Mg4RhIrSi2 (space group P-6m2) | DFT-r2SCAN | ΔE_f: -0.61 eV/atom
C6H12N2O4Pd (space group P-1) | r2SCAN+rVV10 | ΔE_f: -0.48 eV/atom
GdYP2 (space group R-3m) | DFT-r2SCAN | ΔE_f: -1.83 eV/atom
RhPtIn2 (space group P4/mmm) | DFT-r2SCAN | ΔE_f: -0.49 eV/atom
BiTiSbO6 (space group P-31c) | DFT-r2SCAN | ΔE_f: -2.09 eV/atom
NaSb3O4Br2 (space group Amm2) | DFT-r2SCAN | ΔE_f: -1.39 eV/atom
C6H10Cl2N2O (space group P-1) | r2SCAN+rVV10 | ΔE_f: -0.39 eV/atom
Pd5Cu6Zn (space group Immm) | DFT-r2SCAN | ΔE_f: -0.17 eV/atom
Bi3MnO6 (space group Cmc2_1) | r2SCAN+U | ΔE_f: -1.46 eV/atom
ZrNb2Ru3 (space group Cmmm) | DFT-r2SCAN | ΔE_f: -0.37 eV/atom
ordered Mg0.6Zn0.4 (space group P4_2/mnm) | DFT-r2SCAN | ΔE_f: -0.10 eV/atom
MgAg6Sb (space group P4/mmm) | DFT-r2SCAN | ΔE_f: -0.02 eV/atom